Computed values

rhombohedral Sc4Ni2IrCu (R-3m)
functional: r²SCAN
calculated E_g^SOC: 0.00 eV

Sr2Au2Ga3 (C2/m)
functional: r²SCAN
calculated E_g^SOC: 0.00 eV

orthorhombic La2AuSb (Cmcm)
functional: r2SCAN+rVV10
calculated E_g^SOC: 0.00 eV

tetragonal MgTiIr4Zn2 (P4/mmm)
functional: r²SCAN
calculated E_g^SOC: 0.00 eV

Y5BiSb4 (R-3m)
functional: HSE
calculated E_g^SOC: 0.00 eV

cubic YRhBi (F-43m)
functional: r²SCAN
calculated E_g^SOC: 0.00 eV

trigonal Mo2TeSe2S (P3m1)
functional: HSE
calculated E_g^SOC: 0.00 eV

rhombohedral Mg2Ir3Ge (R-3m)
functional: r²SCAN
calculated E_g^SOC: 0.00 eV